(0001) face of ruthenium with 25% of its hcp hollows filled by oxygen in a 2×2 superstructure, C atom (in C6H8Ru; bonded to 2 H and 2 C; one of 2 alike) of reacted (benzene)(1,3-cyclohexadiene)ruthenium (split into C6H8Ru (on O and Ru) and C6H6 (with no bond to the surface)), at a coverage of 0.99/nm² by r2SCAN on r2SCAN+rVV10 geometries (remark: other products may be lower) -> ground-state QTAIM charge of C -0.01 e, q_Bader(C) with the core hole (hole charge included) -1.05 e, adsorbate Bader electron gain in the core-hole state (overstates charge transfer) 0.72
4H-CSi, Cl on the C site neighboring Ga on the Si site, polytype 4H, defect charge -2, positions: C (4-fold Si coordination, 1.88-1.90 Å) and Si (4-fold C coordination, 1.88-1.89 Å) by r2SCAN -> mean Bader charge per atom for 3 C atoms lying 2.4 Å from the defect center -2.53 e, Bader charge of one Si atom 2.7 Å from the defect center 2.77 e, mean Bader charge per atom for 2 Si atoms lying 3.1 Å from the defect center 1.92 e, Bader charge of one Si atom 3.2 Å from the defect center 2.80 e, Bader charge of one C atom 3.3 Å from the defect center -2.79 e, mean Bader charge per atom for 2 C atoms lying 3.8 Å from the defect center -2.84 e
Si0.5Ge0.5(100)-(2×1) with the dangling bond of every dimer atom saturated by one Cl, C atom (in C6H16NSi; bonded to 3 H and C; one of 4 alike) of reacted SiH3(NiPr2) (split into C6H16ClNSi (with Cl from the slab, with no bond to the surface) and H (on Ge)), at a coverage of 0.82/nm² by r2SCAN on r2SCAN+rVV10 geometries (remark: one random arrangement of the alloy; other products may be lower) -> ground-state QTAIM charge of C 0.02 e, q_Bader(C) with the core hole (hole charge included) -1.10 e, adsorbate Bader electron gain in the core-hole state (overstates charge transfer) 0.06, range of initial-state C 1s core-level shifts among like atoms (max − min) 0.13 eV
surface-hydroxylated anatase TiO2(001) (4.7 OH_t/nm²), C atom (in C6H15O3Ti; bonded to 2 H, O and C; one of 3 alike) of the adsorbed product of the step O-H* + Ti(OEt)4 → O-Ti(OEt)3* + EtOH, at a coverage of 0.78/nm² by r2SCAN on r2SCAN+rVV10 geometries (remark: the real surface's full reconstruction is left out; the product may have lower forms) -> ground-state QTAIM charge of C 0.52 e, q_Bader(C) with the core hole (hole charge included) -0.52 e, adsorbate Bader electron gain in the core-hole state (overstates charge transfer) 0.17, range of initial-state C 1s core-level shifts among like atoms (max − min) 0.27 eV
Mo(110) (clean surface), C atom (bonded to 3 H and C) of intact adsorbed BuPO3H2, at a coverage of 0.65/nm² by r2SCAN on r2SCAN+rVV10 geometries -> ground-state QTAIM charge of C 0.03 e, q_Bader(C) with the core hole (hole charge included) -1.12 e, adsorbate Bader electron gain in the core-hole state (overstates charge transfer) 0.30
bare (-111) surface of monoclinic HfO2, C atom (bonded to 3 H and N; C-N 1.45 Å; one of 9 alike) of intact adsorbed Ta(NMe2)5, at a coverage of 0.76/nm² by r2SCAN on r2SCAN+rVV10 geometries (remark: partly dissociated, with a bond stretched by over 18%) -> ground-state QTAIM charge of C 0.40 e, q_Bader(C) with the core hole (hole charge included) -0.76 e, adsorbate Bader electron gain in the core-hole state (overstates charge transfer) 0.19, range of initial-state C 1s core-level shifts among like atoms (max − min) 0.64 eV
p(2×2)-O/Ir(111) (0.25 ML, fcc hollow), C atom (in C4H11NSi; bonded to 3 H and C; one of 2 alike) of reacted SiH3(NEt2) (split into C4H11NSi (on Ir and O), OH (with O from the slab, with no bond to the surface) and H (on Ir)), at a coverage of 0.98/nm² by r2SCAN on r2SCAN+rVV10 geometries (remark: other products may be lower) -> ground-state QTAIM charge of C -0.02 e, range of initial-state C 1s core-level shifts among like atoms (max − min) 0.31 eV
hydroxylated α-Al2O3(0001), with 15.3 bridging OH per nm², C atom (bonded to N and 3 C) of intact adsorbed Ta(NtBu)(NMe2)3, coverage 0.73 per nm² by r2SCAN on r2SCAN+rVV10 geometries -> ground-state QTAIM charge of C 0.47 e, q_Bader(C) with the core hole (hole charge included) -0.66 e, adsorbate Bader electron gain in the core-hole state (overstates charge transfer) 0.09
bare Cu(100), C atom (in C2H5Zn; bonded to 2 H, C and Zn) of the adsorbed product of the step ZnEt2 → ZnEt* + Et*, coverage 0.99 per nm² by r2SCAN on r2SCAN+rVV10 geometries (remark: the product may have lower forms) -> ground-state QTAIM charge of C -0.29 e, q_Bader(C) with the core hole (hole charge included) -1.13 e, adsorbate Bader electron gain in the core-hole state (overstates charge transfer) 0.69
bare Ge(100), with buckled dimers (p(2×2)), C atom (bonded to H and 2 C; one of 2 alike) of intact adsorbed MgCp2, coverage 0.78 per nm² by r2SCAN on r2SCAN+rVV10 geometries (remark: partly dissociated, with a bond stretched by over 18%; less sure, as electrons probably drifted into a level that the hole pulls down) -> q_Bader(C) with the core hole (hole charge included) -1.23 e, adsorbate Bader electron gain in the core-hole state (overstates charge transfer) 0.34
pristine (0001) facet of β-phase Si3N4, C atom (in C4H10AlO; bonded to 3 H and C; one of 2 alike) of the adsorbed product of the step AlMe2(OiPr) → AlMe(OiPr)* + Me*, at a coverage of 0.67/nm² by r2SCAN on r2SCAN+rVV10 geometries (remark: the surface is metastable, as it has a lower form; the product may have lower forms) -> ground-state QTAIM charge of C 0.09 e, q_Bader(C) with the core hole (hole charge included) -1.10 e, adsorbate Bader electron gain in the core-hole state (overstates charge transfer) 0.12, range of initial-state C 1s core-level shifts among like atoms (max − min) 0.11 eV
clean GaAs(110) slab, C atom (bonded to H, 2 C and Mg; one of 7 alike) of intact adsorbed MgCp2, at a coverage of 0.74/nm² by r2SCAN on r2SCAN+rVV10 geometries (remark: partly dissociated, with a bond stretched by over 18%) -> ground-state QTAIM charge of C -0.16 e, q_Bader(C) with the core hole (hole charge included) -1.30 e, adsorbate Bader electron gain in the core-hole state (overstates charge transfer) 0.13, range of initial-state C 1s core-level shifts among like atoms (max − min) 0.38 eV
(101) surface of α-cristobalite SiO2 with a single-silanol density of 4.9 nm⁻², C atom (in C7H9O3Ru; bonded to H, 2 C and Ru; one of 2 alike) of the adsorbed product of the step O-Ru(EtCp)* + O3 → O-Ru(EtCpO3)* (earlier: Ru(EtCp)(dmpd) binds at O-H and loses dmpd as Hdmpd; dmpd = 2,4-dimethylpentadienyl), at a coverage of 0.61/nm² by r2SCAN on r2SCAN+rVV10 geometries (remark: the product may have lower forms) -> ground-state QTAIM charge of C -0.12 e, q_Bader(C) with the core hole (hole charge included) -1.16 e, adsorbate Bader electron gain in the core-hole state (overstates charge transfer) 0.19, range of initial-state C 1s core-level shifts among like atoms (max − min) 0.14 eV
distorted cubic TaN(100) without adsorbates, C atom (bonded to 2 H, N and C; one of 4 alike) of intact adsorbed SiH2(NEt2)2, at a coverage of 0.65/nm² by r2SCAN on r2SCAN+rVV10 geometries (remark: the thin slab distorts; the surface is metastable, as it has a lower form) -> ground-state QTAIM charge of C 0.28 e, range of initial-state C 1s core-level shifts among like atoms (max − min) 0.15 eV
bare (001) surface of C54-TiSi2, C atom (bonded to 3 H and N; C-N 1.44 Å) of intact adsorbed SiH(NMe2)3, at a coverage of 0.64/nm² by r2SCAN on r2SCAN+rVV10 geometries (remark: the thin slab distorts; the surface is metastable, as it has a lower form) -> ground-state QTAIM charge of C 0.37 e, q_Bader(C) with the core hole (hole charge included) -0.78 e, adsorbate Bader electron gain in the core-hole state (overstates charge transfer) 0.37
hydroxylated (0001) surface of wurtzite ZnO with 5.6 bridging OH groups per nm², C atom (in C2H5OZn; bonded to 3 H and C) of the adsorbed product of the step O-ZnEt* + H2O2 → O-Zn(OEt)* + H2O (earlier: ZnEt2 binds at O-H and loses Et as C2H6), at a coverage of 0.92/nm² by r2SCAN on r2SCAN+rVV10 geometries (remark: the slab has an unscreened polarization field; the product may have lower forms) -> ground-state QTAIM charge of C 0.02 e, q_Bader(C) with the core hole (hole charge included) -1.10 e, adsorbate Bader electron gain in the core-hole state (overstates charge transfer) 0.17
amorphous Ta2O5 bearing 4.7 OH groups per square nanometer, C atom (in C8H19N2Ta; bonded to N and 3 C) of the adsorbed product of the step O-H* + O-Ta(NtBu)(NEt2)2* → (O)2Ta(NtBu)(NEt2)* + HNEt2 (earlier: Ta(NtBu)(NEt2)3 binds at O-H and loses NEt2 as HNEt2), at a coverage of 0.79/nm² by r2SCAN on r2SCAN+rVV10 geometries (remark: one small patch, and a learned potential made the glass; the surface is metastable, as it has a lower form; the product may have lower forms) -> ground-state QTAIM charge of C 0.50 e, q_Bader(C) with the core hole (hole charge included) -0.64 e, adsorbate Bader electron gain in the core-hole state (overstates charge transfer) 0.15
Ti(0001) (clean surface), C atom (in C3H7Si; bonded to 2 H and Si, and to 3 Ti of the surface; one of 2 alike) of reacted SiMe3Cl (split into C3H7Si (on Ti), 2 × H (on Ti) and Cl (on Ti)), at a coverage of 0.84/nm² by r2SCAN on r2SCAN+rVV10 geometries (remark: other products may be lower) -> ground-state QTAIM charge of C -1.37 e, q_Bader(C) with the core hole (hole charge included) -1.68 e, adsorbate Bader electron gain in the core-hole state (overstates charge transfer) 0.73, range of initial-state C 1s core-level shifts among like atoms (max − min) 0.06 eV
hydroxylated monoclinic ZrO2(-111), with 4.5 bridging OH per nm², C atom (bonded to 2 F and 2 C; one of 4 alike) of intact adsorbed octafluorocyclobutane, coverage 0.75 per nm² by r2SCAN on r2SCAN+rVV10 geometries -> ground-state QTAIM charge of C 1.31 e, q_Bader(C) with the core hole (hole charge included) 0.41 e, adsorbate Bader electron gain in the core-hole state (overstates charge transfer) 0.06, range of initial-state C 1s core-level shifts among like atoms (max − min) 0.20 eV
zinc blende BN, C on the B site neighboring Mg on the B site, charge 0, atom: C with 4 N at 1.43 to 1.53 Å, part of the defect by r2SCAN -> C Bader charge q (ground state) 1.24 e
surface-hydroxylated bixbyite-structured In2O3(111) bearing 3.4 bridge-bonded OH per nm², C atom (in C2H6InO3; bonded to 3 H and In) of the adsorbed product of the step O-InMe2* + O3 → O-InMe(CH2-OOOH)* (earlier: InMe3 binds at O-H and loses Me as CH4), at a coverage of 0.56/nm² by r2SCAN on r2SCAN+rVV10 geometries (remark: the product may have lower forms) -> ground-state QTAIM charge of C -0.39 e, q_Bader(C) with the core hole (hole charge included) -1.20 e, adsorbate Bader electron gain in the core-hole state (overstates charge transfer) 0.16
clean h-La2O3(0001) surface, C atom (in C3H9Si; bonded to 3 H and Si; one of 3 alike) of reacted SiHMe3 (split into C3H9Si (on O) and H (on La)), at a coverage of 0.83/nm² by r2SCAN on r2SCAN+rVV10 geometries (remark: other products may be lower; a little less sure, as it converged slowly) -> q_Bader(C) with the core hole (hole charge included) -1.42 e, adsorbate Bader electron gain in the core-hole state (overstates charge transfer) 0.13